First-principles data

At the LAK on r²SCAN geometries level, a Ga atom (bonded to 4 O; 2.63 Å from the defect) at interstitial H (charge -1; as a hydroxyl; nearest metals Zn at 2.5 Å, Ga at 2.5 Å, Zn at 2.5 Å, Ga at 2.6 Å and Ga at 3.0 Å) in a-GaZnO (Ga:Zn = 1:1) (remark: such values missed their lab check; a learned potential made the glass; metals trap two of the electrons; includes a lasting rearrangement of the glass) shows a quadrupole coupling C_Q of ⁷¹Ga of -10.0 MHz.